First-principles data

- hydroxylated (0001) surface of α-Al2O3 with a bridging OH density of 15.3 nm⁻², Al atom (in C4H10Al; bonded to 2 C, and to 2 O of the surface) of the adsorbed product of the step O-H* + AlEt3 → O-AlEt2* + C2H6, coverage = 0.73/nm2: r2SCAN+rVV10 (remark: the product may have lower forms) minimum bond distance r_min(Al–C) 2.00 Å, longest Al-C bond distance 2.01 Å, shortest adsorbate–surface Al–O distance 1.78 Å, longest Al–O bond length to the surface 1.89 Å, height along the surface normal, measured from the adsorbate-free slab's topmost heavy atom 1.4 Å